PBEsol predicts that tetragonal WGeSi (space group No. 107) has a minimum optical phonon frequency ω_min at the Γ point (imaginary modes negative) of 186.0 cm-1, a ρph(300 K) in the ab plane of 19.92 μΩ cm, a ρc (phonon-limited, 300 K) of 11.47 μΩ cm, a total EPC strength λ of 0.116 and an electron mean free path at room temperature of 27.38 nm. PET-OMat-S (machine-learned potential) predicts that rhombohedral BeMg₄SSe₄ (space group No. 160) has an E_f of -1.14 eV/atom. PBEsol predicts that triclinic HgGaAlTe₃Se (space group No. 1) has a mean atomic volume of 30.0 A^3/atom. In experiments on CuSbS2 (Pnma), the band gap is 1.5 eV (approximate). r2SCAN gives chalcostibite copper antimony disulfide (space group No. 62) a calculated bandgap of 0.96 eV. MACE-MPA-0+D3(BJ) (machine-learned potential) predicts that MgHg2Zn3O6 (space group P3m1) (remark: without LO-TO splitting) has a top zone-centre optical mode of 568 cm-1. r2SCAN0 gives cubic SrHe₂TiF₆ (space group No. 225) a calculated Eg^dir of 8.337 eV. GFN1-xTB (tight binding) predicts that monoclinic ordered Sn₀.₁Si₀.₃Ge₀.₆ (space group No. 8) (shear strain of +1.12% between the [010] and [100] directions) has a minimum optical phonon frequency ω_min at the Γ point (imaginary modes negative) of 38.29 cm-1. HISS gives orthorhombic NbNiSi (space group No. 74) a mean atomic volume of 12.8 A^3/atom. PET-OMat-S (machine-learned potential) gives NiIn2 (space group P4/mmm) a mean atomic volume of 20.2 A^3/atom. PBEsol predicts that monoclinic Cu₂Ga₂STe₃ (space group No. 5) ((001) biaxial strain, ε = +2%) has a calculated Eg^dir of 0.238 eV. PBEsol predicts that orthorhombic Mn₂PtB₂ (space group No. 65) (remark: doubtful: it relaxed to a cell whose proportions differ from the given one's by over 8%) has a bulk modulus B of 255 GPa. rVV10 predicts that monoclinic ordered SnS₁.₅Se₀.₅ (space group No. 6) has a mean atomic volume of 24.5 A^3/atom. PET-MAD-S 1.6 (machine-learned potential) gives tetragonal SbAlPAs (space group No. 115) an E_f of 0.03 eV/atom. PET-OMat-S (machine-learned potential) predicts that tetragonal Ca₂PtH₄ (space group No. 139) has a Voigt–Reuss–Hill shear modulus of 32.43 GPa, an E_Hill of 80.40 GPa, a C11 of 105.5 GPa, a C12 of 25.24 GPa, a C13 of 24.05 GPa and a C33 of 105.8 GPa. PBEsol predicts that triclinic ordered BiTe₀.₅S₁.₅ (space group No. 1) (remark: doubtful: the cell and its end members may not have kept one structure) has a mixing energy relative to BiS₂ and BiTe₂ in the P-1 structure of 23.30 meV per atom. HSE06 gives hexagonal YRh₃Ga₂ (space group No. 191) (remark: doubtful) an electronic density of states near the Fermi level (within about 0.2 eV) of 0.409 states/eV per atom.